First-principles data

| Formula | Space group | System | observed | Functional | Result |
|---|---|---|---|---|---|
| MoSeTe | No. 186 | +1% biaxial strain in the (0001) plane | - | PBE+D3(BJ) | lowest optical phonon at the zone centre (negative if imaginary) 30.43 cm⁻¹ |
| HfO2 | P42/nmc | +3% biaxial strain in the (110) plane | unstrained HfO2 (phase not stated): electronic permittivity = 4 (from refractive index squared) | PBE | lowest optical phonon at the zone centre (negative if imaginary) -53.90 cm⁻¹; mean electronic relative permittivity 4.974 |
| PtNi3Si8 | Cmmm | - | - | PET-OMat-S (machine-learned potential) | lowest optical phonon at the zone centre (negative if imaginary) 54.01 cm⁻¹ |
| HgZnTe2 | No. 156 | - | - | PET-MAD-S 1.6 (machine-learned potential) | lowest optical phonon at the zone centre (negative if imaginary) 27.35 cm⁻¹ |